Simulation summary

crystal, symmetry, system, theory, remark, result, observed
Ba2OTe, P4/nmm, -, DD-PBE0, -, calculated largest energy gap near the Fermi level 2.919 eV; calculated E_LUMO − E_HOMO 2.919 eV, optical gap = 3.0 eV (approximate value)
CuCdAlS3, Cm, "neutral S vacancy (next to 1 Al, 2 Cd and 1 Cu), 36-atom cell", HSE06, -, calculated largest energy gap near the Fermi level 1.765 eV; calculated E_LUMO − E_HOMO 1.765 eV, -
K2CuSb, Cmcm, "S substituting for Sb, 1 in 8", PBEsol, -, calculated largest energy gap near the Fermi level 0.868 eV; calculated E_LUMO − E_HOMO 0.000 eV, -
Cu2ZnSnO4, C2/m, -, PBEsol, -, calculated largest energy gap near the Fermi level 0.397 eV; calculated E_LUMO − E_HOMO 0.397 eV, -
CdZnO2, I-42d, -, HSE06, -, calculated largest energy gap near the Fermi level 1.452 eV; calculated E_LUMO − E_HOMO 1.452 eV, -
sinoite (disilicon dinitride oxide), -, "W at the Si position, 1/24 substitution", r²SCANh, -, calculated largest energy gap near the Fermi level 2.647 eV; calculated E_LUMO − E_HOMO 2.647 eV; total spin moment ms of the cell 2 μB; largest local spin magnetic moment μ_spin 0.893 μB, -
ordered Hf0.6Ti0.4S2, -, nanosheet, HISS, -, calculated largest energy gap near the Fermi level 1.860 eV; calculated E_LUMO − E_HOMO 1.860 eV, -
VTaO4, P2/c, "neutral native O interstitial, 24 atoms per supercell", HSE06, doubtful, calculated largest energy gap near the Fermi level 1.650 eV, -
AcZn2PN4, I-42m, -, DD-r²SCANH, -, calculated largest energy gap near the Fermi level 3.044 eV; calculated E_LUMO − E_HOMO 3.044 eV, -
Sr3PbTe4, Pmmm, -, PBEsol, -, calculated largest energy gap near the Fermi level 1.634 eV; calculated E_LUMO − E_HOMO 1.634 eV, -
NbOsSb, F-43m, "neutral native Os interstitial, 24 atoms per supercell", PBE0-1/3, "doubtful: the moment doesn't fit the electron count, so bands are partly filled on this k-mesh", calculated largest energy gap near the Fermi level 1.173 eV; calculated E_LUMO − E_HOMO 0.000 eV; total spin moment ms of the cell 1.25 μB; largest local spin magnetic moment μ_spin 0.161 μB, -
CaOBr, -, "Cl at the Br position in a sheet, 1/8 substitution", HISS, -, calculated largest energy gap near the Fermi level 5.652 eV; calculated E_LUMO − E_HOMO 5.652 eV, -